{"formula": "Fr₂AgCl₆", "sg": "Fm3̄m, cubic", "case": "at 4.5 gigapascals", "xc": "PET-MAD-S 1.6 (machine-learned potential)", "volume [Å³/atom]": 26.4}
{"formula": "hexagonal WC", "sg": "P6̄m2, hexagonal", "case": "biaxially strained by +1.5% in the (112̄0) plane", "xc": "LDA (VWN)", "density of states within about 0.2 eV of the Fermi level [states/eV per atom]": 0.149}